When gaseous ZnMe(nBu) (name: butyl(methyl)zinc) is calculated with binary-encounter-Bethe (BEB) theory on Hartree-Fock orbitals with an ωB97M-V threshold (remark: not checked against measurements), the total electron-impact ionization cross section at 10 eV is 0.188 Å², the total electron-impact ionization cross section at 12 eV is 0.603 Å², the total electron-impact ionization cross section at 15 eV is 2.14 Å², the total electron-impact ionization cross section at 20 eV is 5.82 Å², the total electron-impact ionization cross section at 30 eV is 11.2 Å² and the total electron-impact ionization cross section at 50 eV is 15.6 Å².